Computed values

DD-PBE0 on HSE06 geometries predicts that B on C's site next to N on C's site in 3C-SiC (F-43m) (3C polytype, charge +1, spin 1/2, about Cs symmetry, nucleus: C with 4 Si at 1.87 to 1.89 Å, 3.1 Å from the atom with the most spin, mean of 2 alike) has a carbon-13 contact hyperfine coupling of 2.10 MHz, an axial component b of the carbon-13 hyperfine tensor (A∥ = a + 2b) of 2.51 MHz and an atomic spin population (Voronoi partitioning) of 0.022 electrons.